Compound  Symmetry  Case  observed  Theory  Remark  Result
(1-10)-oriented LiCuAl2Ge4N8 surface  P1  -  -  DFT (r2SCAN)  may be polar  surface energy per unit area 1.9 J/m²
Gd6MoO12  R-3  -  -  hybrid DFT (HSE06)  -  calculated band-gap energy 3.5 eV
(10-2)-oriented KBa3MgTa3N8 surface  P21/c  -  -  DFT (r2SCAN)  -  surface energy per unit area 1.1 J/m²
KAlAs4  Pnma  -  -  hybrid DFT (HSE06)  -  calculated band-gap energy 0.8 eV
Ti4Nb4Pt9  I4mm  -  -  DFT (PBEsol)  -  modulus of rigidity (G) 105 GPa; modulus of elasticity 275 GPa
CsCdAlTe3  C2221  -  -  r²SCAN+rVV10  -  ρ 4.80 g/cm3; formation energy with respect to competing phases 66 meV per atom; atomization energy per atom 3.00 eV per atom
BaP2N4  P6322  -  -  r²SCAN+rVV10  -  calculated band-gap energy 3.2 eV
KAlTe2  I4/mcm  -  -  r²SCAN+rVV10  -  incompressibility 24 GPa
(100)-oriented ScWC2 surface  Fd-3m  -  -  DFT (r2SCAN)  -  work function φ 3.6 eV
YZrWOs3  P63mc  (10-12) surface  -  DFT (r2SCAN)  -  surface energy per unit area 2.5 J/m²
SrCa3SnSi  R-3m  -  -  hybrid DFT (HSE06)  -  mean atomic volume 35 Å³ per atom
Y5Ta2O12  C2/m  -  -  r²SCAN+rVV10  -  mean atomic volume 13 Å³ per atom
Ba3Pd7B2  R-3m  -  -  DFT (r2SCAN)  -  ρ 8.69 g/cm3; formation energy with respect to competing phases 47 meV per atom; atomization energy per atom 4.46 eV per atom; DOS(E_F) 0.27 per eV per atom
RbAc2GaSe5  I4/mcm  -  -  hybrid DFT (HSE06)  -  E_form -1.7 eV per atom
Mg3Al2O6  R-3m  -  -  DFT (r2SCAN)  -  incompressibility 103 GPa
beta-SnWO4  -  -  band gap = 2.7 eV (β, approximate)  hybrid DFT (HSE06)  -  calculated direct band gap 4.75 eV; calculated band gap in the presence of spin-orbit coupling 4.55 eV